## HoIn2 [Cmmm, #65]
r²SCAN results
electrical resistivity at 300 K: 23 μΩ cm

## La6ZnSi2 [Immm], (100) surface
r²SCAN results
work function: 2.8 eV

## Li3Sc2 [I4/mmm, #139]
r²SCAN results
magnetic moment: 0.0 Bohr magnetons per atom

## Mg3Al2N4 [C2/c, #15]
r2SCANh results
ε_∞: 4.32
lowest Γ-point optical vibrational wavenumber: 152 cm-1
highest Γ-point phonon frequency including LO–TO splitting: 883 cm-1